{"compound": "alpha-cristobalite SiO2 (101) surface, single silanol coverage 4.9 /nm²", "system": "reaction O-ZnMe* + H → O-Zn* + CH4 (ligand's removal by a hydrogen atom; following O-H* + ZnMe2 → O-ZnMe* + CH4; the grafted Zn is bonded to one O of the surface), 1.63 nm² simulation cell", "method": "r2SCAN+rVV10", "R(H-C) in the transition-state geometry, new bond [Å]": 1.60, "transition-state interatomic distance of the Zn–C bond broken in the reaction [Å]": 2.06, "minimum possible magnitude of the imaginary frequency at the saddle point [cm-1]": 1094}
{"compound": "(0001) face of β-Si3N4 bearing 6.0 NH2 and 6.0 NH per 100 Å²", "system": "reaction N-H* + AlMeCl2 → N-AlCl2* + CH4 (first ligand exchange), computational cell spanning 1.50 nm^2", "method": "r2SCAN+rVV10", "saddle-point distance R(H···C) of the bond formed in the reaction [Å]": 1.42, "saddle-point distance R(Al···N) of the bond formed in the reaction [Å]": 1.84, "saddle-point distance R(N···H) of the bond broken in the reaction [Å]": 1.39, "saddle-point distance R(Al···C) of the bond broken in the reaction [Å]": 2.12, "lower limit on νi of the TS imaginary mode [cm-1]": 1393}